DFT results

formula; space group; case; theory; remark; result
ZrMoS2Te2; P-6m2; -; vdW-DF-cx; -; near-Fermi-level density of states (DOS, window half-width ≈ 0.2 eV) 0.582 states/eV per atom
orthorhombic RhSbS; Pmn21; uniaxially strained by -1.5% along [100]; r²SCAN; -; "near-Fermi-level density of states (DOS, window half-width ≈ 0.2 eV) 0.027 states/eV per atom; E(ε) − E(0) 1.938 meV/atom; uniaxial stress σ (positive in tension) -2.039 GPa"
Ca2Pt2Al; Immm; -0.75% uniaxial strain along [001]; GGA-PBEsol; -; "near-Fermi-level density of states (DOS, window half-width ≈ 0.2 eV) 0.427 states/eV per atom; E(ε) − E(0) 0.367 meV/atom; uniaxial stress σ (positive in tension) -0.653 GPa"
rhombohedral AuBr3; R-3m; -; MS2; -; "near-Fermi-level density of states (DOS, window half-width ≈ 0.2 eV) 0.394 states/eV per atom; mean carrier speed at the Fermi energy 2.016 10⁵ m/s"
trigonal Ge4SiC; P3m1; -3% (0001) biaxial strain; SG4; -; "near-Fermi-level density of states (DOS, window half-width ≈ 0.2 eV) 0.266 states/eV per atom; E(ε) − E(0) 15.53 meV/atom; mean in-plane stress σ∥ (positive = tensile) -3.626 GPa"
CoNiW2P4; P-3m1; +4.5% shear strain between [0001] and [1-100]; rMGGAC; doubtful: the run may have ended in a false, metastable or unconverged electronic or spin state; near-Fermi-level density of states (DOS, window half-width ≈ 0.2 eV) 0.331 states/eV per atom
InCuO; Cmme; -; optB88-vdW; -; near-Fermi-level density of states (DOS, window half-width ≈ 0.2 eV) 0.087 states/eV per atom
orthorhombic RuCo4Si5; Cmmm; -; r²SCAN; -; "near-Fermi-level density of states (DOS, window half-width ≈ 0.2 eV) 0.317 states/eV per atom; spin polarisation of the electronic states near the Fermi level -9.03 %; maximum atom-resolved spin moment 0.987 Bohr magnetons"
AgCu2Sn4; R-3m; -; GGA-PBEsol; -; near-Fermi-level density of states (DOS, window half-width ≈ 0.2 eV) 0.402 states/eV per atom
ZrGe; P63/mmc; started as wurtzite; r²SCAN; -; "near-Fermi-level density of states (DOS, window half-width ≈ 0.2 eV) 0.179 states/eV per atom; E − E(Pnma) 400.5 meV/atom"
orthorhombic CuTe5; Cmmm; -; HSE06; -; near-Fermi-level density of states (DOS, window half-width ≈ 0.2 eV) 0.255 states/eV per atom
rhombohedral W3Co3Al2; R32; -; HSE06; -; near-Fermi-level density of states (DOS, window half-width ≈ 0.2 eV) 0.609 states/eV per atom